Computed values

compound; system; theory; remark; result
bare (111)-oriented Ir; "band of the skeletal bend at N bonded to two C and two Ir (mixed with the antisymmetric Ir-N stretch of N bonded to two C and two Ir; skeletal bend at Ir bonded to 9 Ir and N; the lower in wavenumber of 2 such; one mode per cell) at the reacting site after the step SiMe3* → SiMe2* + Me* (earlier: SiMe3(NMe2) dissociates at its bond to NMe2), 1.0 nm² per periodic cell"; r2SCAN+rVV10; "not checked against measurements; the product may have lower forms"; out-of-plane IR intensity per cell 0.0 km/mol
α-cristobalite SiO2(101) with 4.9 NH2 per nm²; etch step (*O)3Si(NH2) + HF(g) + H2O(g) → (*O)2SiF(NH2) + *OH + H2O(g) (HF breaking the Si-O back bond, with H2O as the proton's relay), 1.63 nm² cell; transition-state theory on rev-vdW-DF2//r2SCAN+rVV10; "r2SCAN+rVV10 missed its lab check on barriers; a lower path may exist; the products lie above the transition state; the surface is metastable, as it has a lower form"; "log10 k (k in s⁻¹, reaction from the adsorbed state, 25 °C) -11.4; log10 k (k in s⁻¹, reaction from the adsorbed state, 250 °C) -1.5; log10 k (k in s⁻¹, reaction from the adsorbed state, 600 °C) 3.7"